First-principles data

Mo5 cluster adsorbed on clean GaN(10-10), lowest form found, unreacted with the surface; r²SCAN+rVV10 (remark: this method missed its lab check); energy gain per atom on clustering of isolated adatoms (positive if clustering is favorable): 1.36 eV; energy per metal atom referenced to the bulk phase of the metal: 2.01 eV; Eb = (E_slab + n E_atom − E_cluster/slab)/n: 3.97 eV
gas-phase reaction Si(CH3)2(N(CH3)2)2 + Si(OH)(OSiH3)3 → Si(CH3)2(N(CH3)2)(OSi(OSiH3)3) + HN(CH3)2, second reactant: a molecular model of a lone silanol; surface modeled: silica; ωB97M-V//ωB97X-D3(BJ); Eckart transmission coefficient for the highest-energy transition state at 100 °C: 1; Eckart transmission coefficient for the highest-energy transition state at 200 °C: 1; Eckart transmission coefficient for the highest-energy transition state at 300 °C: 1; Eckart transmission coefficient for the highest-energy transition state at 400 °C: 1
amorphous Al2O3 with 7.2 OH per 100 Å² of surface, reaction C4H10O3P* + H* → C4H10 + HO3P* at a full inhibitor layer of butylphosphonic acid (bound by BuPO3H2 + OH* → PC4H10O3* + H2O; 5.4 per nm²), 1.11 nm² cell; r²SCAN+rVV10 (remark: one patch of a glass that a learned potential made; other bonds change too; the slab has a lower form); H–C separation at the saddle point for the bond that forms: 1.69 Å; dTS(P–C) of the bond cleaved in the reaction: 2.41 Å; dTS(O–H) of the bond cleaved in the reaction: 1.02 Å; lower limit on the imaginary-mode wavenumber at the TS: 488 cm-1
[Fe(CN)5(H2O)]³⁻ trianion in the aqueous phase, octahedral, singlet, ligand bound by 5 C; ligand, in any protonation state: cyanide; ωB97M-V/SMD//B3LYP-D4 with no outer waters (remark: a species may have a lower form); highest occupied MO energy: -8.011 eV; energy of the lowest unoccupied molecular orbital (which may be diffuse): 1.087 eV; continuum solvation energy: -1540.5 kJ/mol; electric dipole moment μ (centre-of-mass origin): 10.98 D
amorphous oxide with a metal composition of In:Ga:Zn = 2:1:2, Zn atom (bonded to 4 O; 3.78 Å from the defect) at an O vacancy holding one H (charge +1; as H on metal; the missing O was bonded to 3 In and 1 Ga; nearest metals Ga at 1.8 Å, In at 2.4 Å, In at 2.5 Å, In at 2.5 Å and Ga at 3.6 Å); HSE06 on r²SCAN geometries (remark: such values missed their lab check; a learned potential made the glass); ⁶⁷Zn NQCC (C_Q): 9.0 MHz
dissociative (e,2e) ionization of gas-phase Mg(OH) to Mg⁺ and neutral OH; PBE0-D3(BJ)//ωB97X-D3(BJ) (remark: not checked against measurements); thermodynamic energy threshold E_thr at 0 K: 10.58 eV
orthorhombic Ta3N5, point defect Ti_Ta, on the 4c site with 6 N neighbours at a mean 2.08 Å; HSE (remark: this method missed its lab check); highest thermodynamically stable charge state: 3 e; lowest stable net charge: -1 e
Ir (Fm-3m), free-standing 4.04 nm thick (100) film, 21 atomic layers, 300 K, current along [011]; RPBE on rescaled r²SCAN geometries (remark: not checked against measurements; a lower magnetic state may have been missed); G_ball/W (ΔEF = -0.2 eV): 85.2 G₀/nm; G_ball/W (ΔEF = -0.1 eV): 85.6 G₀/nm; G_ball/W (ΔEF = +0.1 eV): 89.8 G₀/nm; G_ball/W (ΔEF = +0.2 eV): 91.1 G₀/nm
CH3NC(CH3)NC adsorbed on Al/Rh-terminated RhAl(110); rev-vdW-DF2; net Bader charge of the adsorbate: -0.91 e; adsorbate-induced work function change, one adsorbate per 1.01 nm²: -0.98 eV; highest-frequency harmonic mode of the adsorbate: 3066 cm-1
amorphous HfO2 with 6.7 OH per nm², reaction C6H13S* + H* → HexSH at a full inhibitor layer of hexanethiol (bound by HexSH + OH* → C6H13S* + H2O; 4.2 per nm²), 1.19 nm² cell; transition-state theory on r²SCAN+rVV10 (remark: this method missed its lab check on layers' densities and losses; one patch of a glass that a learned potential made); log10 k in s⁻¹ for the product desorption step at 250 °C: 8.8
B3 AlP, point defect H_P, charge +2, H relaxed off the site, no free-carrier scattering, 1e20 defects/cm³; r²SCAN + T-matrix and Boltzmann transport (remark: this method missed its lab check on dopants that give free carriers); mean phonon-defect scattering rate τ⁻¹ at 1 THz from the mass perturbation VM alone: 0.039 ns⁻¹; mean phonon-defect scattering rate τ⁻¹ at 1.5 THz from the mass perturbation VM alone: 0.20 ns⁻¹; mean phonon-defect scattering rate τ⁻¹ at 2 THz from the mass perturbation VM alone: 0.64 ns⁻¹; mean phonon-defect scattering rate τ⁻¹ at 3 THz from the mass perturbation VM alone: 3.6 ns⁻¹; mean phonon-defect scattering rate τ⁻¹ at 4 THz from the mass perturbation VM alone: 15 ns⁻¹; mean phonon-defect scattering rate τ⁻¹ at 6 THz from the mass perturbation VM alone: 56 ns⁻¹
α-PbO2-type polymorph of TiO2 with 3 substitutional Te (Ti site) per 8 TiO2 units, one quasi-random cell, stress-free; r²SCAN+rVV10 (remark: this method missed its lab check; the α-PbO2-type cell is partly reconstructed; these methods wrongly put other TiO2 phases below rutile; the α-PbO2-type cell's phonons weren't tested); energy difference ΔE relative to the rutile structure: -64.1 meV per formula unit
Mg on Si's site in a stack of amorphous SiO2 between Ru(0001) electrodes with 1.1 more O per nm², 2.8 Å from the electrode's outer plane at interface 1, at a site bonded to 4 O, 10.5×10¹³ per cm²; GGA-PBEsol (remark: one site in one model; another form of the defect shifts it differently; only its sign was checked against measurements); change in n-type Schottky barrier height, ΔSBH_n (positive with rising EWF): 1.30 eV
rutile SnO2, point defect H_i, charge +1, atom: Sn with 6 O at 2.02 to 2.21 Å, 2.6 Å from the defect; PBEsol ΔSCF on r²SCAN geometries (remark: such values missed their lab check, which had only other elements); ΔBE(Sn 3d) vs. defect-free bulk: 0.58 eV
gas-phase ion-pair formation e⁻ + PH(OMe) → PH⁻ + OCH3⁺ (rearranged) + e⁻; ωB97M-V//ωB97X-D3(BJ) (remark: not checked against measurements); thermodynamic energy threshold E_thr at 0 K: 9.52 eV
GaN with dual cation substitution by Zn (4.17%) and Si (4.17%) in the layered-hexagonal (h-BN-type) phase, layers held planar, stress-free, one quasi-random Ga44Zn2Si2N48 cell; HSE06 on r²SCAN+rVV10 geometries (remark: not checked against measurements); VBO vs. wurtzite phase, anion-site alignment: 0.36 eV; LUMO level relative to the wurtzite phase's LUMO, aligned at the anions: -0.05 eV
amorphous Si3N4 with 4.3 F and 4.3 NH per nm², reaction BuSH → SBu* + H* (by S-H scission, opening one of the surface's Si-N bonds; BuSH = butanethiol), 1.16 nm² cell; optB88-vdW//r²SCAN+rVV10 (remark: not checked against measurements; its edge-sharing tetrahedra may be unusually reactive; one patch of a glass that a learned potential made; the slab has a lower form); ΔE, separated reactants → adsorbed products: -0.78 eV
B2 RuGa (Pm-3m, No. 221), averaged over orientations, single crystal with fully diffuse surfaces; RPBE + a Boltzmann size-effect model (remark: not checked against measurements; its bulk resistivity comes from a calculation that missed its lab check); line resistivity at 295 K (5 nm CD, aspect ratio 1): 25.2 μΩ cm; line resistivity at 295 K (10 nm CD, aspect ratio 1): 18.9 μΩ cm; line resistivity at 295 K (20 nm CD, aspect ratio 1): 15.9 μΩ cm; line resistivity at 295 K (50 nm CD, aspect ratio 1): 14.2 μΩ cm
aqueous cleavage of the Ti-N bond of Ti(OOH)(OH)2-NHTi(OH)3 (a cluster model of titanium nitride in peroxide) by HO2⁻ (keeping its O-O bond), 3 further explicit waters, etchant at 1 mol/L, a path on which the metal first binds the new group; ωB97M-V/SMD//B3LYP-D4 (remark: this method missed its lab check; includes the metal's uptake of water; the metal may hold too few waters; forms with a further bridge, which can be much lower, were left out); ΔE_elec of TS4 (Ti–N cleavage) vs. separated reactants: -126.4 kJ/mol; electronic energy of the product complex relative to the isolated reactants: -193.2 kJ/mol
free pair of neutral calcium and strontium atoms, lowest electronic state found, spin-unrestricted; scalar-relativistic r²SCAN; net number of unpaired spins at a separation of 0.25 Å: 2; net number of unpaired spins at a separation of 0.3 Å: 2; net number of unpaired spins at a separation of 0.35 Å: 2; net number of unpaired spins at a separation of 0.4 Å: 0.00; net number of unpaired spins at a separation of 0.45 Å: 0.00; net number of unpaired spins at a separation of 0.5 Å: 0.00
free pair of neutral potassium and bismuth atoms, lowest electronic state found, relative to the separate atoms; scalar-relativistic MP2 (remark: not checked against measurements; lacks spin-orbit coupling, which matters here); interaction energy ΔE_int at 1.1 Å: 136.9 eV; interaction energy ΔE_int at 1.2 Å: 94.59 eV; interaction energy ΔE_int at 1.3 Å: 65.69 eV; interaction energy ΔE_int at 1.4 Å: 45.72 eV; interaction energy ΔE_int at 1.5 Å: 31.90 eV; interaction energy ΔE_int at 1.6 Å: 22.33 eV
the reaction CF3C(O)2CHC(O)CF2O* → CF2C(O)CHC(CF3)(O)O* + O* on Cu(111); harmonic transition-state theory on optB88-vdW//rev-vdW-DF2 (remark: the same calculation in rev-vdW-DF2 missed its lab check on barriers); log₁₀ of the forward rate constant kf (s⁻¹) at 200 °C: -3.0; log₁₀ of the forward rate constant kf (s⁻¹) at 300 °C: -0.2; log₁₀ of the forward rate constant kf (s⁻¹) at 400 °C: 1.8; log₁₀(k_−1/s⁻¹), reverse step, per site with θ = 1 for each reacting adsorbate, T = 300 °C: 9.5
amorphous-phase Mo48Si12C40, melt-quenched; GGA-PBEsol (remark: some light atoms bonded to each other; a learned potential made the glass); mass per unit volume: 7.66 g/cm^3
gaseous GaH2(OMe)⁺, doublet, cation of: dihydrido(methoxo)gallium; ωB97X-D3(BJ); ZPVE: 1.424 eV; harmonic frequency of the softest vibrational mode: 78 cm-1; highest vibrational frequency in the harmonic approximation: 3174 cm-1